MnFe8Pd3 [Pmmm] was studied in DFT (PBEsol), where its E_form equals 0.12 eV atom⁻¹.
Ga2Si2S5O [Cm, monoclinic] was studied in PBEsol+D3(BJ) (remark: doubtful: it includes the strain energy of another functional's geometry), where its E_form equals -0.87 eV atom⁻¹.
Ag2InAsS4 [C2] was studied in DFT (PBEsol), where its mean atomic volume equals 23.8 Å³/atom.
YFeCd5 [P4/mmm] (on the lattice of YFeIn5) was studied in PBEsol+DMFT, where its max. long-lived d moment (PM state) equals 2.153 μB and its maximum instantaneous local moment of a d shell equals 2.371 μB.